At the TASK level, C_Ga near the interface of the Si3N4-capped polar faces of GaN (interface 1 (Si3N4 on Ga-polar GaN(0001)), 5.7 Å into the GaN) (remark: one site in one model; shallow levels aren't counted) shows an energetically favoured charge state with E_F at the top of the GaN valence band of 1 e and a stable charge state at the CBM of GaN of 0.00 e.